Calculated properties

ZrWN2 (space group P-6m2), (11-20) surface, 7.3 Å film; PBEsol; surface energy 1.2 J/m²